Crystal; Space group; Method; ΔEf [eV atom⁻¹]; measured
smithsonite (zinc(II) carbonate); R-3c, #167; MACE-MPA-0 (machine-learned potential); -1.6; formation enthalpy -194.2 kcal/mol, or -1.684 eV/atom (precipitated)